When the (0001) surface of Mg (R-3m) (20.8 Å film) is calculated with PBE, the density of states within about 0.2 eV of the Fermi level is 0.423 states/eV per atom.
When a Si_Sn[0] center (site 2 of 2) in GeSn₃Si₂N₈ (#5) (28-atom supercell, referenced to the pure elements) is calculated with SevenNet-0+D3(BJ) (machine-learned potential), the formation energy is -3.1 eV.
We ran PET-MAD-S 1.6+D3(BJ) (machine-learned potential) on SnZnSe2 (R3m) (remark: without LO-TO splitting) and found that its highest zone-center phonon frequency is 253 cm-1.
When a Hᵢ[0] center in Ag₃CuI₄ (#215) (supercell of 32 atoms) is calculated with r2SCAN, the net spin moment of the cell is 1 μB and the largest spin moment on one atom is 0.135 μB.
When Mn₂PAs(010) (#26) (17.7 Å slab) is calculated with AM05, the density of states within about 0.2 eV of the Fermi level is 0.603 states/eV per atom, the spin polarisation near the Fermi level is -17.26 % and the largest spin moment on one atom is 3.022 μB.
When Sn₂SSe(100) (#31) (4.1 Å slab) is calculated with PBE, the electron affinity is 4.0 eV.
When InGa₄P₂As₃ (#160) is calculated with PBE, the formation energy is -0.3 eV/atom.
When a V_C[0] center (next to 3 Ti and 3 W) in WTi₃C₄ (#166) (32-atom supercell, referenced to the pure elements) is calculated with r2SCAN+D3(BJ)-ATM, the formation energy is 0.4 eV.